DFT results

| formula | space group | method | net magnetization [μB/atom] |
|---|---|---|---|
| chromium difluoride | P4/nbm | DFT-PBE | 0.00 |